formula & system & method & remark & result \\
\hline
carbon-doped InAs (F-43m) with a dopant concentration of 5.6×10²⁰ atoms/cm³ (3.12% of the arsenic replaced) & periodic array of neutral dopants, at the undoped r2SCAN+rVV10 lattice, no spin-orbit coupling & LAK on r2SCAN geometries & the same calculation in HSE06 missed its lab check & theoretical E$_{g}$(charged) − E$_{g}$(neutral) for the undoped host with as many holes in jellium 0.004 eV; optical band gap widening (undoped host, same hole concentration, jellium background) 0.357 eV; hole effective mass from the plasma frequency (undoped host in jellium, same p) 0.492 m_e; unscreened plasma frequency ħω_p (undoped host, same hole density, compensating jellium) 1.25 eV \\
amorphous Si3N4 with 4.3 NH2 and 4.3 NH per nm² & reaction N-H* + Ru(tmm)(CO)3 → N-Ru(CO)3(tmm·H)* (Ru(tmm)(CO)3 = tricarbonyl(trimethylenemethane)ruthenium) at a full inhibitor layer of 1,2,4-triazole (bound by triazole + NH2* → C2H2N3* + NH3; 3.4 per nm²), less one molecule per cell,, 1.16 nm² cell & r2SCAN+rVV10 & not checked against measurements; its edge-sharing tetrahedra may be unusually reactive; one patch of a glass that a learned potential made; the slab has a lower form & ΔE$_{TS}$ (vs. separated reactants) 1.04 eV; surface reaction barrier starting from the adsorbed state 1.85 eV; shift of the transition-state energy by the inhibitor, inhibited less uninhibited surface, each at its best site 0.67 eV; adsorbed-product state energy with respect to the isolated reactants 0.31 eV \\
reaction Mo(N(CH3)2)4(g) + 8 N2O(g) → Mo(s) + 8 CO(g) + 12 H2(g) + 10 N2(g) & - & RPBE//rev-vdW-DF2 & this method missed its lab check, putting depositions too far uphill & reaction energy (electronic) -8.01 eV; Gibbs free energy of reaction at 200 °C and 1 bar partial pressure of each gas -25.21 eV; Gibbs free energy of reaction at 300 °C and 1 bar partial pressure of each gas -28.12 eV; Gibbs free energy of reaction at 400 °C and 1 bar partial pressure of each gas -31.06 eV \\
amorphous SiO$_{2}$ with 4.1 OH/nm² & band of the Si-O stretch of O bonded to Hf and Si (the lower in wavenumber of 2 such; one mode per cell) at the reacting site after the step O-H* + O-Hf(NEtMe)3* → (O)2Hf(NEtMe)2* + HNEtMe (earlier: Hf(NEtMe)4 binds at O-H and loses NEtMe as HNEtMe), 1.5 nm² cell & DFT-PBEsol & one small patch, and a learned potential made the glass; the product may have lower forms & ⟨d⟩ of the stretching bonds 1.623 angstrom \\
HfO$_{2}$:Al,F (P21/c monoclinic) with 3.12% cation-site Al and 1.56% anion-site F & stress-free, one quasi-random Hf31AlO63F cell & r2SCAN+rVV10 & - & theoretical density 9.998 g/cm³; effective polar phonon frequency 346 cm^-1 \\
amorphous InGaZnO4 of low density (4.75 g/cm³) & O atom (bonded to 1 In, 2 Ga and 1 Zn; to 1 In, 1 Ga and 1 Zn without the defect; 3.24 Å from the defect) at an O vacancy holding two H (charge 0; as two H on metals; the missing O was bonded to 2 In and 1 Ga; nearest metals Ga at 1.9 Å, In at 2.3 Å, In at 2.3 Å, In at 3.5 Å and Zn at 4.0 Å) & DFT-r2SCAN & not checked against measurements; a learned potential made the glass; with the core hole its sign may differ & initial-state O 1s core-level shift (CLS) from the mean O binding energy in the defect-free film -0.16 eV; O 1s BE shift (initial state only, same atom, defective minus pristine) -0.07 eV \\
amorphous In-Ga-Zn oxide (In:Ga:Zn = 1:2:1) & Zn atom (bonded to 4 O at 1.87 to 2.15 Å), defect-free, quenched sample 4 & r2SCAN with semicore states & such values missed their lab check; a learned potential made the glass & C_Q(⁶⁷Zn) -38.8 MHz \\
the transition state in the aqueous cleavage of the Ge-H bond of Ge(SiH3)2F-H (a cluster model of SiGe) by HF2⁻ & 3 further explicit waters, etchant at 1 mol/L, direct path with no adduct; at this point: 2 Ge-F bonds form, Ge-H breaks and H transfer & ωB97M-V/SMD//B3LYP-D4 & - & WBI of the Ge–H bond to the leaving group 0.41; intrinsic atomic orbital partial charge on the central germanium atom 0.77 e; net atomic charge of the leaving H from IAO population analysis -0.26 e \\
indium monophosphide (InP) & Si diffusing interstitially, path: the lowest for long-range travel, charge +2 & DFT-PBEsol & a rival form or path lies close; the same calculation in r2SCAN missed its lab check & lowest eigenvalue of the saddle-point elastic dipole tensor relative to the orientation-averaged ground state (positive for lattice expansion) -4.4 eV; ΔP$_{2}$ (ΔP$_{1}$ ≤ ΔP$_{2}$ ≤ ΔP$_{3}$), principal values of the saddle-point elastic dipole minus the orientation-averaged ground-state dipole, positive = expansive 2.2 eV; largest principal value of the saddle-point elastic dipole tensor relative to the orientationally averaged ground-state dipole tensor (positive for lattice expansion) 10.2 eV \\
gas-phase reaction CH3Br → CH3 + Br & - & rev-vdW-DF2//PBE0-D3(BJ) & - & Δ$_{r}$H(298 K) 297.2 kJ/mol \\
hexagonal wurtzite ZnO with 2.08% anion-site S doping & stress-free, Zn48O47S cell, single domain & DFT (LDA) & not checked against measurements & elastic modulus C11 218 GPa; elastic modulus C12 136 GPa; elastic modulus C13 121 GPa; elastic modulus C33 236 GPa; elastic modulus C44 38 GPa \\
[Ti(C$_{6}$H$_{5}$O$_{7}$)(OH)(H$_{2}$O)$_{2}$] in water & distorted octahedral, singlet, ligand bound by 1 alcohol O and 2 carboxyl O, protonated at carboxyl O; ligand, in any protonation state: citrate & B3LYP-D4/C-PCM with no outer waters & - & bond length from Ti to the ligand's alcohol O 1.820 Å; shortest Ti–O(carboxyl) bond length 1.943 angstrom; length of the longest titanium–carboxyl oxygen bond 2.041 angstrom; length of the Ti–O(H) bond 1.798 angstrom; length of the shortest Ti–OH₂ bond 2.120 angstrom; max. titanium–water bond length r(Ti–O$_{w}$) 2.176 angstrom \\
GaAs (F-43m) at 6.25% C occupancy of the As site (1.4×10²¹ C atoms per cm³) & periodic array of neutral dopants, at the undoped r2SCAN lattice, no spin-orbit coupling & LAK on r2SCAN geometries & not checked against measurements & distance of E$_{F}$ below the VB edge (undoped host, equal number of holes, jellium countercharge) 0.340 eV \\
gaseous TeOF & name: fluorooxotellurium & ωB97M-V//ωB97X-D3(BJ) & - & Te 5p weight in the excess-electron MO of the relaxed anion 58 %; O 2p weight in the excess-electron MO of the relaxed anion 36 %; r$_{rms}$ of the extra electron's orbital in the relaxed anion 1.8 angstrom \\
amorphous indium gallium zinc oxide with an atomic ratio of In:Ga:Zn = 1:3:2 & Ga atom (neighbours O at 1.84, 1.84 and 1.89 Å; H at 1.97 Å; nearest metal Ga at 2.85 Å; 1.79 Å from the defect) at an O vacancy holding one H (charge 0; as H on metal; the missing O was bonded to 3 Ga; nearest metals Ga at 1.8 Å, Ga at 1.8 Å, Ga at 2.0 Å, Ga at 3.5 Å and Zn at 3.5 Å) & DFT-r2SCAN & a learned potential made the glass; it may ionize in a larger cell; this form is never the stable one in HSE06 & s-projected atomic spin population (PAW sphere) 0.033 electrons; p component of the local spin magnetization in the PAW sphere 0.034 electrons; l = 2 spin population in the atom's PAW augmentation sphere 0.014 electrons \\
otherwise H-passivated Ge(001)-2×1 surface & reaction Ge2H6(g) → GeH3* + GeH3* (dissociative adsorption) at the two atoms of one dimer (bare Ge and bare Ge), 2.56 nm² cell & r2SCAN+rVV10 & not checked against measurements & E$_{ads}$ of the unreacted molecule (negative = bound) -0.54 eV; product energy referenced to the separated reactants, at the energetically preferred site found -2.13 eV \\
amorphous indium gallium zinc oxide with an atomic ratio of In:Ga:Zn = 3:2:1 & O atom (bonded to 2 In and 1 Ga; 1.76 Å from the defect) at interstitial H (charge -1; as a hydroxyl; nearest metals In at 2.6 Å, In at 2.7 Å, In at 2.9 Å, In at 2.9 Å and Ga at 3.2 Å) & HSE06 on r2SCAN geometries & such values missed their lab check; a learned potential made the glass; it may ionize in a larger cell; metals trap two of the electrons, and in HSE06 such forms are almost never as stable as charge +1 & nuclear quadrupole coupling constant C_Q of ¹⁷O 5.14 MHz \\
adsorbed Ru cluster of size n = 6 on Cu(111) & lowest heaped or upright form & r2SCAN+rVV10 & its magnetic state differs between methods & shortest Ru-Ru bond length in the cluster 2.42 angstrom; nearest-neighbor distance to a surface Cu atom 2.47 angstrom; net Bader charge of the cluster 0.11 e; cluster net spin magnetic moment from Hirshfeld analysis 11.4 μB; adhesion energy relative to the free cluster frozen in its supported geometry (positive = bound) 11.36 eV \\
wurtzite AlN with 33.3% In on the cation sublattice & (0001) film at -3% biaxial strain, one quasi-random Al32In16N48 cell & DFT-r2SCAN & not checked against measurements & ε$_{⊥}$(0) relative to c at fixed strain 8.63; clamped static relative permittivity along the c axis 9.97 \\
H-covered GaN(0001) & reaction NH3(g) + H* → NH2* + H2(g) (exchange with a surface group; the molecule's H atom bonds to the surface group's H atom, and the rest of the molecule stays on the surface) at a surface Ga atom, H on three top atoms in four, 1.05 nm² cell & r2SCAN+rVV10 & not checked against measurements & barrier height referenced to the adsorbed state 1.74 eV; relative energy of the transition state (zero = separated reactants) -0.26 eV; activation energy of the reverse reaction starting from the adsorbed products 0.41 eV \\
Pca2_1 ZrO$_{2}$ with 12.5 cat.% Y clustered on adjacent cation sites and compensating V_O on 3.12% of O sites & stress-free, Zr28Y4O62 cell & DFT-PBEsol & not checked against measurements; the polar phase is strongly distorted & arithmetic mean of the Voigt and Reuss bulk moduli 204 GPa; Hill shear modulus, G$_{H}$ 85 GPa \\
gas-phase ion-pair formation e⁻ + SnMe3(OAc) → SnMe2(OAc)⁺ + CH3⁻ + e⁻ & - & B2GP-PLYP-D3(BJ)//ωB97X-D3(BJ) & not checked against measurements & thermodynamic threshold energy at 0 K 8.82 eV \\
pair of bare Ru(0001) and, as its reference, amorphous SiO$_{2}$ with 4.1 OH/nm² & initial uptake of tricarbonyl(trimethylenemethane)ruthenium after the inhibitor N,N-dimethylaniline (100 Pa; a layer with a one-molecule gap in each cell wherever it stays), precursor at 10 Pa & transition-state theory on rev-vdW-DF2//r2SCAN+rVV10 (no better than guessing on published processes) & this method missed its lab check on sticking probabilities; first steps on ideal surfaces, not a film's selectivity; one patch of a glass that a learned potential made; the limits are for a further step that takes 1 s or no time; the reference surface relaxed to a lower form; the slab has a lower form; this approach missed its lab check on selectivity; uptake on Ru(0001) may be too high & lower limit of log10 of the uptake-rate ratio Ru(0001)/SiO$_{2}$ at 250 °C 7.9; lower limit of log10 of the uptake-rate ratio Ru(0001)/SiO$_{2}$ at 350 °C 7.5; upper limit of log10 of the uptake rate on Ru(0001) over that on SiO$_{2}$ at 250 °C 10.3; upper limit of log10 of the uptake rate on Ru(0001) over that on SiO$_{2}$ at 350 °C 11.6 \\
Ru (0001), bare & reaction Hf(NEtMe)4 → Hf(NEtMe)3* + NEtMe* (Hf(NEtMe)4 = tetrakis(ethylmethylamido)hafnium) at a full inhibitor layer of bis(dimethylamino)dimethylsilane (bound by SiMe2(NMe2)2 → SiC6H17N2* + ½ H2; 1.9 per nm²), less one molecule per cell,, 1.57 nm² cell, gas at 10 Pa & transition-state theory on rev-vdW-DF2//r2SCAN+rVV10 & not checked against measurements; an unconfirmed saddle; the product can fall back, so it assumes a further step that takes 1 s; with estimated vibrations & log10(r$_{net}$ / s⁻¹) per site at 150 °C, competing reactions neglected -14.5; log10(r$_{net}$ / s⁻¹) per site at 250 °C, competing reactions neglected -15.6; log10(r$_{net}$ / s⁻¹) per site at 350 °C, competing reactions neglected -16.4 \\